First-principles data

hydroxyl-terminated α-Al₂O₃(0001) at a bridging OH coverage of 15.3 nm⁻², surface O atom (bonded to H and Al, and to B of the adsorbate; donating 2 H bonds to O; 0.3 Å above the adsorbate-free surface's top heavy atom) beside intact adsorbed BMe3, at a coverage of 0.73/nm²
functional: PBEsol ΔSCF on r²SCAN+rVV10 geometries
remark: its lab check passed, but had no case like this
binding energy E_b of the oxygen 1s level with respect to the vacuum level of the surface without adsorbates (calibrated to one measured line): 536.12 eV
O 1s binding energy shift relative to the substrate peak: 1.78 eV

amorphous SiO2 with 4.1 OH per nm², surface O atom (bonded to 2 Si, and to Al of the adsorbate; 1.0 Å below the adsorbate-free surface's top heavy atom) beside intact adsorbed AlMe2(OiPr), coverage 0.69 per nm²
functional: r²SCAN ΔSCF on r²SCAN+rVV10 geometries
remark: its lab check passed, but had no case like this; one small patch, and a learned potential made the glass; the surface is metastable, as it has a lower form; at best metastable, as a reacted form is lower
binding energy E_b of the oxygen 1s level with respect to the vacuum level of the surface without adsorbates (calibrated to one measured line): 537.70 eV
O 1s binding energy shift relative to the substrate peak: -0.50 eV
O 1s core-level shift excluding final-state screening, relative to the same line of the substrate: -0.25 eV
ΔBE_final(O 1s) vs. substrate peak: -0.25 eV

amorphous HfO₂ surface with OH at an areal density of 6.7 nm⁻², surface O atom (bonded to Hf, and to Hf of the adsorbate; level with the adsorbate-free surface's top heavy atom) beside the adsorbed product of the step O-HfCl3* + H2O → O-HfCl2(OH)* + HCl (earlier: HfCl4 binds at O-H and loses Cl as HCl), at a coverage of 0.84/nm²
functional: PBEsol ΔSCF on r²SCAN+rVV10 geometries
remark: its lab check passed, but had no case like this; one small patch, and a learned potential made the glass; the product may have lower forms
binding energy E_b of the oxygen 1s level with respect to the vacuum level of the surface without adsorbates (calibrated to one measured line): 534.80 eV
O 1s binding energy shift relative to the substrate peak: 0.28 eV